compound, space group, theory, effective density of states in the valence band at room temperature [cm⁻³], energy offset ΔE to the next same-spin valence band [eV], separation of the valence-band edges of the two spin channels [eV]
Ra2AmS6, "P42/nmc, tetragonal", r2SCAN+rVV10, 1e+20, 0.00, 0.16
Ra2GdPaO6, Fm-3m, r²SCAN, 2.9e+20, 0.00, 0.33
CaV2(P2O7)2, "P-1, triclinic", r2SCAN+U, 4e+20, 0.06, 1.96
C8H16Cl2CuHg2N8, P-1, r2SCAN+rVV10, 6.5e+20, 1.24, 1.05
CrPaS4, C2/c, r²SCAN, 7.9e+19, 0.05, 0.33
CsIn2CrF6, "Pnnm, orthorhombic", r2SCAN+U, 3.5e+20, 0.00, 0.05
Yb(SeO3)F, P21/c, r²SCAN, 1.2e+20, 0.00, 0.12
Rb4YPu3O12, "I4/mmm, tetragonal", r²SCAN, 1.9e+20, 0.32, 1.42
MgCo2V2O8, "Pm, monoclinic", r2SCAN+U, 3.9e+20, 0.00, 0.09
K2Pu2O7, "C2/c, monoclinic", r²SCAN, 1.3e+20, 0.00, 1.00
Cu2(SeO3)2·H2O, P21/c, r²SCAN, 2.5e+20, 0.01, 0.31
Na2TlTiBr6, "P1, triclinic", r2SCAN+U+rVV10, 7.8e+19, 0.72, 0.66
Cs2VBr5Cl, Fmm2, r2SCAN+U+rVV10, 1.1e+20, 0.02, 0.00
CsNiCr2O8, "P-1, triclinic", r2SCAN+U, 1.6e+20, 0.30, 0.30
In2HfF11, "Ibam, orthorhombic", r²SCAN, 3.4e+20, 0.00, 0.04
NiCoCrO4, "P4122, tetragonal", r2SCAN+U, 4.4e+19, 0.22, 1.23